First-principles data

the gas-phase dissociation La(vinyl)Cl2⁻ → LaCl2⁻ + C2H3 was studied in ωB97M-V//ωB97X-D3(BJ) (remark: not checked against measurements), where its dissociation energy at 0 K equals 3.23 eV.